compound, symmetry, method, MgCu2GeSe4–MgCu2GeTe4 mixing energy (I-42m endmembers as reference) [meV atom⁻¹]
MgCu2GeTe3Se, Cm, hybrid DFT (HSE06), 8.738